α-germanium monotelluride, sodium replacing germanium (NaGe) by r²SCAN+rVV10 -> distance between Na and its nearest neighbor Te in the -1 charge state 3.03 angstrom, off-center distance of the Na dopant, charge state -1 0.16 angstrom